With r²SCAN, we obtain for hexagonal LiSbZn a calculated E_gap of 0.81 eV.